Task: estimate the HSE03 result for the SrTlO$_2$Br (010) surface in P2$_1$/m (d$_{slab}$ = 4.4 Å).
Answer: ionization potential (IP) 6.57 eV

Task: estimate the r²SCAN result for a zinc atom occupying a magnesium lattice site (10-fold site) in BaMg$_9$Al$_3$ in C2/m (substituted fraction x = 1/36).
Answer: lattice parameter a 5.786 Å, unit-cell parameter b 14.35 Å, c 7.722 Å, avg. dopant–NN distance (10 neighbors) 2.957 Å and relative change in volume per atom -1.097 %